- FeCr2Se4 (C2/m, No. 12): HSE06 calculated band-gap energy 0.75 eV
- SrSnS2 (P21/m, No. 11), (010) surface, 6.2-Å-thick slab: HSE12s calculated band-gap energy 1.05 eV
- FrLiPo (P4/nmm, No. 129), (100) surface, 15.4-Å-thick slab: HSE06 calculated band-gap energy 1.85 eV
- zinc-blende GeC (F-43m): r2SCAN calculated band-gap energy 1.89 eV